formula; symmetry; functional; energy of mixing from Ga2SbBi and Al2SbBi in the P-4m2 structure [meV/atom]
AlGaSbBi; I212121; r2SCAN0; 2.314